Calculated properties

Calculations on Ir2CoPt (space group P4mm, tetragonal) (↑↓↑↓ spin order) with r²SCAN (remark: doubtful) yield an energy relative to the state initialized with parallel spins of 123.7 meV per Co atom. Calculations on CoPd2 (space group Immm, orthorhombic) (magnetic moments in a 90° spiral) with LDA (remark: doubtful) yield an energy relative to the state initialized with parallel spins of 58.78 meV per Co atom. With PBEsol, we obtain for BaCoSeSO8 (space group Cm, monoclinic) (magnetic moments in a 120° spiral) (remark: doubtful) an energy relative to the state initialized with parallel spins of -46.55 meV per Co atom. Calculations on Ca2Co3Cd (space group R-3m, rhombohedral) (120° spin structure) with HISS (remark: doubtful) yield an energy relative to the state initialized with parallel spins of 132.4 meV per Co atom. Calculations on IrRhCoCu (space group P3m1, trigonal) (up-up-down-down magnetic structure) with BEEF-vdW (remark: doubtful) yield an energy relative to the state initialized with parallel spins of 258.4 meV per Co atom. With HSE06, we obtain for Ca3CoO (space group Pm-3m, cubic) (magnetic ordering: UUD) (remark: doubtful) an energy relative to the state initialized with parallel spins of 32.22 meV per Co atom. Calculations on Ir5Co (space group Amm2) (spins up-up-down-down) with PBEsol (remark: doubtful) yield an energy relative to the state initialized with parallel spins of 5.885 meV per Co atom.